Calculated properties

Ba2CaS2I2 (I4/mmm) was studied in r2SCAN+rVV10, where its minimum Ca–S interatomic distance equals 2.64 Å, its minimum Ca–I interatomic distance equals 3.21 Å and its minimum Ba–S interatomic distance equals 3.27 Å.

La5S6 (C2/m) was studied in r2SCAN+rVV10, where its elastic constant C46 equals 21.6 GPa.

Within r2SCAN+U, Sr2Y4Cu2Fe2O13 (C2/c) is found to have a minimum Fe–O interatomic distance of 1.85 Å, a minimum Cu–O interatomic distance of 1.97 Å, a minimum Y–O interatomic distance of 2.25 Å and a minimum Sr–O interatomic distance of 2.66 Å.

Within r2SCAN+rVV10, Ba2SeF2 (I4/mmm) is found to have a modulus of elasticity in shear of 22.3 GPa, a Young's modulus E of 58.1 GPa, a transverse contraction ratio of 0.30, a crystallographic density D_x of 5.42 g/cm^3, a bulk modulus of 48.9 GPa and a universal elastic anisotropy index of 0.47.

Ba2Ag3Au4In (P-4m2) was studied in r²SCAN, where its cell volume per atom equals 25.2 Å^3/atom.

Ba4Ir3O10 (P2_1/c) was studied in r²SCAN, where its worst-axis resistivity scaling figure of merit ρ_0 × λ equals 327 ×10⁻¹⁶ Ω m² and its current spin polarisation P equals -100 %.

RbK2TiCl6 (P1) was studied in r2SCAN+U+rVV10, where its effective density of states at the valence band edge at 300 K equals 7.9e+20 cm⁻³, its spacing between the uppermost valence band and the next one of like spin equals 1.76 eV and its energy distance to the opposite-spin VBM equals 1.80 eV.

Within r2SCAN+rVV10, RbRuBrCl6 (P1) is found to have a cell volume per atom of 28.5 Å^3/atom.

Within r²SCAN, PtGeTe (Pmn21) is found to have an optical dielectric constant (real part, 633 nm) of 15 and an imaginary part of the dielectric constant at a wavelength of 633 nm of 27.

Within r²SCAN, Sc2GaSn3 (I4_1/amd) is found to have a Sc 3d partial density of states at the Fermi level per eV per Sc atom of 0.68, a Ga 4s partial density of states at the Fermi level per eV per Ga atom of 0.072, a Ga 4p partial density of states at the Fermi level per eV per Ga atom of 0.28, a Sn 5s partial density of states at the Fermi level per eV per Sn atom of 0.030 and a Sn 5p partial density of states at the Fermi level per eV per Sn atom of 0.24.

CaMgPtSn (Cmc21) was studied in r²SCAN, where its Mg quadrupolar coupling constant C_Q (absolute value) equals 6.44 MHz, its highest zero-field quadrupole resonance frequency of the Mg nuclei equals 1.93 MHz, its EFG tensor eigenvalue V_zz for Sn equals -5.10 ×10²¹ V/m² and its Sn quadrupolar asymmetry parameter η_Q equals 0.81.

Within r²SCAN, La3CuO6 (Cmc21) is found to have an enthalpy of formation of -2.89 eV per atom.